Compound; Symmetry; System; Method; Remark; Result
Sr2OSe; P4/nmm, no. 129; -; r2SCAN and r2SCAN+rVV10; -; static dielectric constant 14.0
CaZrN2; R-3m; -; r²SCAN; -; "electronic permittivity 8.59; ionic permittivity 69.2; refractive index 2.93; birefringence 0.311; reflectance below the gap 0.241; electronic polarisability 9.09 Å³ per formula unit"
ThB4O8; C2/c, no. 15; for T = 300 K; r²SCAN; -; "lattice thermal conductivity (a) 9.9 W/(m K); lattice thermal conductivity (b) 11 W/(m K); lattice thermal conductivity (c) 12 W/(m K)"
La4N2Te3; Pnma, no. 62; for T = 300 K; r2SCAN+rVV10; -; "lattice thermal conductivity within one 100 nm grain (a) 0.88 W/(m K); lattice thermal conductivity within one 100 nm grain (b) 1.6 W/(m K); lattice thermal conductivity within one 100 nm grain (c) 0.93 W/(m K)"
hexagonal trisodium antimonide; P6_3/mmc, no. 194; holes; r2SCAN+SOC; The undoped crystal's own electrons and holes change the coefficient by 10 μV/K or more up to 10¹⁸ per cm³ at 900 K, and the second set's often at heavier doping and lower temperature too. Those values hang on the gap, and on giving electrons and holes the same relaxation time. r2SCAN usually makes a gap too narrow. HSE06 gives these bands a gap of 0.85 eV; highest power factor over relaxation time (with a coefficient of at least 100 microvolt per K, 300 K) 7.1 ×10¹⁰ W/(m K² s)
Mg4IrPdSi2; P-6m2; -; r²SCAN; -; "mean on site force constant (Mg) 94 N/m; mean on site force constant (Ir) 189 N/m; mean on site force constant (Pd) 128 N/m; mean on site force constant (Si) 145 N/m"
AgSc(CO3)2; C2/c, no. 15; -; HSE06; -; "electronic permittivity 3.26; refractive index 1.81; birefringence 0.111; reflectance below the gap 0.083; electronic polarisability 11.3 Å³ per formula unit"
double perovskite Sr2NdTaO6; -; holes; r2SCAN+SOC; The holes are so heavy that they may hop rather than move in bands, which the calculation assumes; "Seebeck coefficient at 600 K (doping 1e+18 per cm³) 842 μV/K; Seebeck coefficient at 600 K (doping 1e+19 per cm³) 643 μV/K; Seebeck coefficient at 600 K (doping 1e+20 per cm³) 445 μV/K; Seebeck coefficient at 600 K (doping 1e+21 per cm³) 246 μV/K"